{"compound": "a-Al2O3 (7.2 OH/nm²)", "system": "trimethylamine adsorbed, cell footprint 1.11 nm², gas pressure set to 10 Pa", "method": "transition-state theory on rev-vdW-DF2//r2SCAN+rVV10", "remark": "not checked against measurements; one patch of a glass that a learned potential made; the slab has a lower form", "common logarithm of the fraction of sites occupied by the intact molecule at equilibrium at 250 °C, disregarding reactions": -2.0}
{"compound": "gas-phase dissociation TiF4(SMe2) → TiF3(SMe2) + F", "method": "PBE0-D3(BJ)//ωB97X-D3(BJ)", "remark": "not checked against measurements", "bond dissociation energy (BDE) at 0 K [eV]": 5.30}
{"compound": "F/Si(100)-(2×1) (1 ML, one F per dimer atom)", "system": "B atom (in BCl2; bonded to 2 Cl, and to F of the surface) of reacted BCl3 (split into BCl2F (with F from the slab, with no bond to the surface) and Cl (on Si)), coverage 0.85 × 10¹⁴ cm⁻²", "method": "HSE06 ΔSCF on r2SCAN+rVV10 geometries", "remark": "not checked against measurements; other products may be lower; less sure, as electrons probably drifted into a level that the hole pulls down", "E_B(B 1s) − E_B(B 1s of B bonded to 3 Cl in gas-phase BCl3) [eV]": -0.05}
{"compound": "the gas-phase dissociative electron attachment e⁻ + Ga(OH)2 → Ga(OH) + OH⁻", "method": "ωB97M-V//ωB97X-D3(BJ)", "remark": "not checked against measurements", "thermodynamic threshold (T = 0 K) [eV]": 0.35}
{"compound": "amorphous InGaZnO4 of low density (5.24 g/cm³)", "system": "O atom (neighbours Zn at 1.94 Å (which has 4 O), Zn at 2.05 Å (4 O), In at 2.11 Å (4 O), In at 2.41 Å (6 O)), defect-free, quenched sample 4, 1 eV broadening, energy scale calibrated to ZnO's measured peak", "method": "r2SCAN with a full core hole", "remark": "not checked against measurements; a learned potential made the glass", "X-ray absorption cross-section σ at O K-edge peak 1 of 3 [Mb]": 1.04, "peak absorption cross section at the oxygen K edge (2nd peak out of 3) [Mb]": 1.15, "photoabsorption cross-section σ at the 3rd of 3 O K-edge peaks [Mb]": 0.39}
{"compound": "α-cristobalite SiO2(101) with 4.9 single silanols per nm²", "system": "Xe atom (in FXe; bonded to F, and to O of the surface) of reacted XeF2 (split into FHOXe (with OH from the slab, with no bond to the surface) and F (on Si)), coverage 0.61 per nm²", "method": "HSE06 ΔSCF on r2SCAN+rVV10 geometries", "remark": "not checked against measurements; other products may be lower; less sure, as electrons probably drifted into a level that the hole pulls down", "E_B(Xe 3d5/2) − E_B(Xe 3d5/2 of Xe bonded to 2 F in gas-phase XeF2) [eV]": -1.52}
{"compound": "amorphous ZrO2", "system": "one He atom, at one cell's bottleneck, in a ring of 4 Zr and 4 O atoms, centred 1.62 Å from the nearest atom of the undisturbed glass, closest contact He to O 1.90 Å", "method": "transition-state theory on r2SCAN+rVV10", "remark": "not checked against measurements; a learned potential made the glass; uncertain by an order of magnitude or more; a real film may be far more permeable", "log₁₀[P/(mol m⁻¹ s⁻¹ Pa⁻¹)] (that cell, dilute gas, 25 °C)": -40.5, "log₁₀[P/(mol m⁻¹ s⁻¹ Pa⁻¹)] (that cell, dilute gas, 200 °C)": -30.5, "log₁₀[P/(mol m⁻¹ s⁻¹ Pa⁻¹)] (that cell, dilute gas, 400 °C)": -25.4}
{"compound": "Si0.5Ge0.5(100)-(2×1), with one H on each dimer atom", "system": "etch step (*Ge)2(*GeH)SiH + H(g) → (*Ge)2SiH2 + *GeH• (H• breaking the Si-Ge dimer bond, from the Si side), at a site where one Si atom starts bonded to H at 1.49, Ge at 2.38, Ge at 2.39, Ge at 2.44 Å, 1.22 nm² cell", "method": "r2SCAN+rVV10", "remark": "one random arrangement of the alloy", "product-state length of the new Si-H bond [angstrom]": 1.49}
{"compound": "sinoite (Si2N2O)", "system": "interstitial hydrogen, overall spin moment 0 μB when the defect charge is +1, 1 μB when it is 0", "method": "HSE06 + one-dimensional multiphonon theory", "remark": "a lower electronic state was found; one charge is never the lowest (negative U); the carrier changes its orbital on the way; one vibration describes it poorly; from an extrapolated curve; other routes probably dominate; such values missed their lab check badly, and real capture can be far faster", "direct nonradiative multiphonon electron capture cross section at T = 300 K, initial charge state +1 [cm²]": 2.6e-15, "direct nonradiative multiphonon electron capture cross section at T = 150 K, initial charge state +1 [cm²]": 5.2e-15, "direct nonradiative multiphonon electron capture cross section at T = 450 K, initial charge state +1 [cm²]": 1.8e-15, "electron trapping coefficient at 300 K via direct multiphonon emission, trap charge state +1 prior to capture [cm³/s]": 4.5e-08, "thermal activation energy of σ_n near 300 K, electron capture at q = +1 [eV]": -0.03}
{"compound": "gas-phase dissociative electron attachment e⁻ + NEtMe → CH3CH2NCH2 + H⁻", "system": "parent molecule: ethylmethylaminyl radical", "method": "CCSD(T)//ωB97X-D3(BJ)", "remark": "not checked against measurements", "thermodynamic threshold (T = 0 K) [eV]": 0.68}
{"compound": "TiCl4 adsorbed on bare 4H-SiC(11-20)", "system": "molecularly adsorbed at 0.93 per nm²", "method": "rev-vdW-DF2//r2SCAN+rVV10", "remark": "the same calculation in r2SCAN+rVV10 missed its lab check", "ΔE_ads (negative means binding) [eV]": -2.77}
{"compound": "near-interface Ge dangling bond with three Ge back-bonds at HfO2/Ge(001)", "system": "0.7 Å into the Ge from interface 2, the lower (001) face of Ge against HfO2, total charge 0, reaction: Ge• + H2 → Ge-H + H", "method": "HSE06 hybrid DFT", "remark": "one path at one site in one model; the released atom ends up bonded, not free; an end point may not be fully relaxed; may include a change elsewhere in the stack; the path dips below its start; not checked against measurements", "E_IS − E(DB⁰) − E(H2, gas) [eV]": 0.47}